DFT results

Q: What does DFT-r2SCAN give for Ca2NiCd in Cmcm?
A: The E$_{f}$ is -0.18 eV/atom.